DFT results

1. HfNbAlC [P-3m1]: PET-OMat-S (machine-learned potential) formation energy from the elements -0.6 eV atom⁻¹
2. PbSi2C2Sn [P3m1, #156]: DFT-r2SCAN (remark: doubtful: it includes the strain energy of another functional's geometry) formation energy from the elements 0.1 eV atom⁻¹
3. FeCuSi2 [Pmn2_1, #31]: rSCAN (remark: doubtful: it includes the strain energy of another functional's geometry) formation energy from the elements -0.1 eV atom⁻¹
4. lutetium niobate (LuNbO4) [P-4m2, #115]: DFT-PBEsol formation energy from the elements -3.0 eV atom⁻¹
5. Sn3GeO4 [Cm]: DFT (LDA) formation energy from the elements -1.2 eV atom⁻¹
6. Ga2AlNAs2 [P3m1]: MACE-MPA-0 (machine-learned potential) formation energy from the elements -0.3 eV atom⁻¹
7. ordered Bi2Se0.75Te0.25 [P3m1, #156]: DFT-r2SCAN (remark: doubtful: it includes the strain energy of another functional's geometry) formation energy from the elements -0.2 eV atom⁻¹
8. Sn2S3Se [P3m1]: PBE+D3(BJ) formation energy from the elements -0.5 eV atom⁻¹
9. MoTaSi2 [R-3m, #166]: DFT-PBEsol formation energy from the elements 0.1 eV atom⁻¹
10. TmLi2In [Fm-3m]: DFT-PBEsol formation energy from the elements -0.3 eV atom⁻¹
11. ordered Ta0.8Nb0.2C [I4/mmm, #139]: PET-OMAD-S (machine-learned potential) formation energy from the elements -0.7 eV atom⁻¹
12. Ga3As2Sb [I-4m2, #119]: DFT (LDA) formation energy from the elements -0.2 eV atom⁻¹
13. Ti2MoN3 [P-3m1, #164]: LAK (remark: doubtful: it includes the strain energy of another functional's geometry) formation energy from the elements -1.2 eV atom⁻¹
14. beta-tin selenide: MACE-MPA-0 (machine-learned potential) (remark: doubtful: it includes the strain energy of another functional's geometry) formation energy from the elements -0.4 eV atom⁻¹; vs expt.: formation enthalpy = -94.5 kJ/mol, or -0.49 eV/atom (β, 298 K)
15. ordered Ge0.5Sn0.5I2, freestanding sheet: SCAN (remark: doubtful: it includes the strain energy of another functional's geometry) formation energy from the elements -0.5 eV atom⁻¹
16. NaCuCl2 [P3m1, #156]: DFT (LDA) formation energy from the elements -1.2 eV atom⁻¹